| Formula | Space group | Method | ε∞ |
|---|---|---|---|
| Cs3SbS3 | P2_13 | r2SCAN | 3.58 |